Simulation summary

Nb₂Sr₃O₈ (R3̄m) by HSE06 → theoretical smallest valence-to-conduction band separation at the same k-point 5.86 eV, theoretical band gap including spin-orbit coupling 5.82 eV
Ag6(TeO6)(O2) (R-3) by r²SCAN → formation enthalpy -0.38 eV atom⁻¹
Al₂HgS₂ (R3̄m) by HSE06 → theoretical electronic band gap 1.09 eV
Bi₂MgCa (P4/nmm) by r²SCAN+rVV10 → calculated density 6.81 g cm⁻³, E_hull (compound itself excluded from the hull) 40 meV per atom, crystal binding energy relative to isolated atoms 2.91 eV atom⁻¹, total density of states (TDOS) at EF 0.22 per eV per atom
Pr₂O₂Te (praseodymium oxytelluride) (I4/mmm), (001) surface plane by r²SCAN (remark: 4f levels left out) → ionization potential (IP) 6.15 eV
Ca16PdSi7O32 (Cm) by r²SCAN (remark: the magnetic order is undecided) → maximum local magnetic moment 0.71 μB, volume magnetization μ0M 0.03 T, ferromagnetic stabilization energy relative to the lowest competing magnetic order 0.0 meV per magnetic atom
TaCu2 (P6/mmm) by r²SCAN → mean atomic volume 13.5 A^3/atom
MgNiGe2O6 (R3) by r²SCAN+U → maximum local magnetic moment 1.70 μB, volume magnetization μ0M 0.00 T, ferromagnetic stabilization energy relative to the lowest competing magnetic order -2 meV per magnetic atom
ReNa₃N₃ (P2₁/c), point defect Hᵢ by r²SCAN, against HSE06's band edges → EC − ED 1.23 eV, energy separation between the deepest defect level and the nearest band edge 1.23 eV, acceptor CTL w.r.t. VBM 1.69 eV
alpha-TiNI (Pmmn) by HSE06 → theoretical electronic band gap 0.54 eV
VNb₂C₂ (R3̄m), spin-paired calculation by r²SCAN → mean atomic volume 12.0 A^3/atom
GaPt₃Na₂ (R3̄m), point defect Va_Pt[0] by r²SCAN → change in net spin moment caused by a single vacancy 0.00 μB
Cu2ZnSiTe2S2 (C2) by HSE06 → theoretical electronic band gap 1.62 eV
NbLa₃Sb₅ (P6₃/mcm) by r²SCAN+rVV10 → elastic shear modulus 38 GPa, tensile modulus 96 GPa
Bi₄Ti₅ (I4/m) by r²SCAN → mean atomic volume 24.0 A^3/atom
Ti2HgN (P63/mmc) by PBEsol → elastic shear modulus 89 GPa, tensile modulus 226 GPa
LiNiSnO4 (Imma) by HSE06 → formation enthalpy -1.57 eV atom⁻¹
Sn₂Cd₂As₃P (201) (C2) by r²SCAN → surface energy 0.63 J/m²
Bi2Sn2Se5 (P-3m1) by r²SCAN+rVV10 → elastic shear modulus 24 GPa, tensile modulus 59 GPa
WBaTeO₅F₂ (P2₁/c) by r²SCAN+rVV10 → elastic shear modulus 24 GPa, tensile modulus 62 GPa
Cu₃SrSi₂ (213̄1) (P6/mmm) by r²SCAN → surface energy 0.80 J/m²
Cd8Zn3ReTe12 (P1) by r²SCAN+rVV10 → maximum local magnetic moment 0.51 μB, volume magnetization μ0M 0.00 T, ferromagnetic stabilization energy relative to the lowest competing magnetic order -2 meV per magnetic atom
Cd2Zn2Te3Se (Cmm2) by r²SCAN → net magnetization 0.00 μB/atom
Hg₂Ag (I4/mcm) by r²SCAN+rVV10 → calculated density 12.96 g cm⁻³, crystal binding energy relative to isolated atoms 1.52 eV atom⁻¹, total density of states (TDOS) at EF 0.35 per eV per atom